First-principles data

Zr₃WSi₂ [Fmm2] by r2SCAN → formation energy per atom -0.63 eV atom⁻¹
K2CaIBr3 [Cm], +3% uniaxial strain along [010], other dimensions held by DD-RSH-CAM → computed band-gap energy 6.22 eV
CaLaIr [P3m1] by r2SCAN (remark: doubtful) → electron-phonon resistivity at 300 K 58.8 μΩ cm
Y₅Si₂O₁₂ [C2/m] by SevenNet-0 (machine-learned potential) → average volume per atom 12.5 Å³ per atom